First-principles data

With HSE12s, we obtain for a half-Heusler ZrIrAs(110) slab (4.3 Å film) a calculated band-gap energy of 0.31 eV.

With DFT (LDA), we obtain for Bi3NbO7 (space group C222_1) a calculated maximum gap around the Fermi energy of 1.978 eV and a calculated HOMO-LUMO gap of 1.978 eV.

With DFT (r2SCAN), we obtain for Y8IrZn2 (space group P-1) an average DOS within approximately ±0.4 eV of the Fermi level of 0.770 states/eV per atom.

Calculations on a Zr-on-Nb substitution (Zr_Nb) (7-fold site) in Nb2B3 (space group Cmcm) (12.5% Zr) with hybrid DFT (HSE06) yield an average DOS within approximately ±0.4 eV of the Fermi level of 0.234 states/eV per atom.